Calculated properties

According to HSE06 ΔSCF on r2SCAN geometries, a Ga atom (neighbours O at 1.83, 1.85 and 1.86 Å; H at 1.60 Å; nearest metal Zn at 3.12 Å; 1.6 Å from the defect) at an O vacancy holding one H (charge +1; as H on metal; the missing O was bonded to 2 In, 1 Ga and 1 Zn; nearest metals Zn at 2.1 Å, Ga at 2.2 Å, In at 2.6 Å, In at 2.7 Å and Ga at 3.3 Å) in a-InGaZnO4 (low density, 4.75 g/cc) (remark: not checked against measurements; a learned potential made the glass; without the cell's charged background, about 0.2 eV higher per unit of positive charge) has an EB(Ga 2p) − ⟨EB(Ga 2p, defect-free film)⟩ of -0.09 eV.